First-principles data

Crystal & Case & Functional & Remark & Energy required for desorption of the etch product [eV] \\
\hline
GaF3(01-12) with one added GaF3 unit & reaction GaBr2* + F* → GaFBr2(g) at the added Ga atom (originally bonded to 6 F), 2.01 nm² cell & rev-vdW-DF2//r²SCAN+rVV10 & not checked against measurements; a state may be metastable & 1.94 \\
(110) face of alpha-PdCl2 & reaction Pd(N2H4)2* + 2 Cl* → Pd vacancy + PdCl2(N2H4)2(g) at a top Pd atom (originally bonded to 4 Cl), 1.55 nm² cell & RPBE//r²SCAN+rVV10 & not checked against measurements & 0.69 \\
Co(0001) with an adatom & reaction Co(hfac)2* → Co(hfac)2(g) at the added Co atom (originally bonded to 3 Co), 1.31 nm² cell & RPBE//r²SCAN+rVV10 & not checked against measurements; another spin state is close in energy; crowded by its periodic images & -1.51 \\
fluorine-terminated m-HfO2(-111) with a F surface density of 18.3 nm⁻² & reaction Hf(NMe2)4* → Hf vacancy + Hf(NMe2)4(g) at a top Hf atom (originally bonded to 6 F; already out on the surface, 6.3 Å from its lattice site), in a rebuilt form of the surface, 1.31 nm² cell & r²SCAN+rVV10 & not checked against measurements; includes a rearrangement of the surface; the surface has many rebuilt forms, and lower ones may exist; the surface is metastable, as it has a lower form & 3.43 \\